DFT results

CaBi$_2$O$_4$ (Imma) by HSE -> theoretical minimum direct energy gap 2.59 eV, theoretical band gap with SOC 1.94 eV, theoretical E$_g$^dir (with SOC) 2.18 eV
Co$_3$Pt$_5$ (Cmmm) by r²SCAN -> ω$_p$ 5.09 eV, RMS Fermi velocity 4.70 ×10⁵ m/s, product of resistivity and mean free path 11.0 ×10⁻¹⁶ Ω m², ω$_p$,min 4.78 eV, largest principal value of ω$_p$ 5.29 eV, ρ × λ (best axis) 10.3 ×10⁻¹⁶ Ω m²
ZnGaON (Pmc2$_1$) by r²SCAN -> mean atoms-in-molecules (AIM) charge on Zn 1.18 e, mean atoms-in-molecules (AIM) charge on Ga 1.74 e, mean atoms-in-molecules (AIM) charge on O -1.32 e, mean atoms-in-molecules (AIM) charge on N -1.60 e
Sc$_2$AgIn$_3$ (Pmm2) by r²SCAN -> ε′(633 nm) 1.6, optical dielectric constant (imaginary part, 633 nm) 21
Y5Mg4Al4 (I4/m) by r²SCAN -> n(Y 4d) per atom summed over filled states 2.0, occupied Y 4d band center relative to the Fermi level -1.35 eV, n(Al 3p) per atom summed over filled states 3.0, occupied Al 3p band center relative to the Fermi level -1.63 eV
Zr$_3$PdZn$_3$ (Imm2) by r²SCAN -> elastic modulus c$_{44}$ 57.9 GPa, elastic modulus c$_{55}$ 23.0 GPa, elastic modulus c$_{66}$ 52.1 GPa
Fr2ZnF5 (P4/mmm) by r²SCAN -> theoretical VBM–CBM gap 0.23 eV
La-123 (La-123) by r²SCAN -> electronic density of states at the Fermi level N(E$_F$) 0.23 per eV per atom
Rb$_2$BiWO$_4$(PO$_4$) (Ibca) by r²SCAN -> magnitude of C$_Q$(Bi) 55.7 MHz, highest zero-field quadrupole resonance frequency of the Bi nuclei 8.63 MHz, electric field gradient V$_{zz}$ at W 5.99 ×10²¹ V/m², EFG asymmetry parameter η at the W site 0.70, electric field gradient V$_{zz}$ at P 1.47 ×10²¹ V/m², EFG asymmetry parameter η at the P site 0.32
HfV2Mo (Immm) by r²SCAN (remark: metallic, and in good metals electrons carry most of the heat) -> B/G 2.06, longitudinal wave speed c$_L$ 4.70 km/s, transverse elastic wave velocity v$_t$ 2.55 km/s, v$_m$ 2.84 km/s, characteristic Debye temperature Θ 333 K, κ$_{min}$ 0.84 W/(m K)
Fe$_2$Pd$_8$In (C2/m) by r²SCAN (remark: metallic, and in good metals electrons carry most of the heat) -> B/G 3.17, longitudinal wave speed c$_L$ 4.70 km/s, transverse elastic wave velocity v$_t$ 2.21 km/s, v$_m$ 2.49 km/s, characteristic Debye temperature Θ 301 K, κ$_{min}$ 0.84 W/(m K)
Ba$_2$LuAg$_5$S$_6$ (C2/m) by r2SCAN shifted to the HSE06 gap -> theoretical blueshift of the absorption onset from the bandgap 0.24 eV, photon energy hν at the 10 per micron onset of direct absorption 3.22 eV, optical absorption coefficient for vertical transitions at a wavelength of 589 nm 0.00 per μm, ideal solar cell efficiency for a 0.5 μm thick absorber with direct absorption only 10.6 %
Ti$_2$NiIrCu$_2$Ga$_2$ (P$\bar{4}$m2) by r²SCAN -> Bader volume averaged over Ti sites 9.5 Å3, Bader volume averaged over Ni sites 14.8 Å3, Bader volume averaged over Ir sites 21.1 Å3, Bader volume averaged over Cu sites 12.9 Å3, Bader volume averaged over Ga sites 13.2 Å3
scheelite-type NaLaMo$_2$O$_8$ (I$\bar{4}$) by r²SCAN -> energy separation between the two highest valence bands 0.00 eV
KTlSnSe2 (C2/m) by r2SCAN+rVV10 -> hole effective mass at 12° from the c axis 0.98 mₑ, hole effective mass along [010] 1.6 mₑ, effective mass of holes at 12° to the bc-plane normal 2.2 mₑ
ScGa$_2$ (Cmmm) by r²SCAN -> CIE 1976 lightness 82, CIE a* 1, CIELAB b* (+ yellow, − blue) 2, CIELAB chroma C* 2